SrLaAuSTe₂(010) (space group Cmcm), 14.4 Å film; PBEsol+D3(BJ) (remark: doubtful: it includes the strain energy of another functional's geometry); E_surf: 0.97 J/m2
TaSi (space group Pnma); PET-OMAD-S (machine-learned potential); atomic volume: 15.0 Å³ per atom
HfZr₃Se₆Te₂ (space group P3m1); HSE06+D3(BJ); average DOS within approximately ±0.4 eV of the Fermi level: 0.131 states/eV per atom
Sn₃PtS₈ (space group R3̄m), 2D form, 1 layer; LDA; electron affinity χ: 4.97 eV
La₂CeIn₂ (space group Immm); PBEsol; net spin moment: 0.15 μB/atom
ZrTiPt₂Si₂ (space group Pmc2₁); MACE-MPA-0 (machine-learned potential); enthalpy of formation: -1.09 eV per atom
Sn₂Ge₃SeTe₄ (space group Imm2); HSE06; theoretical bandgap: 0.19 eV
NbRhAu(110) (space group I4mm), 11.9 Å film; mBEEF (remark: doubtful: it includes the strain energy of another functional's geometry); E_surf: 1.47 J/m2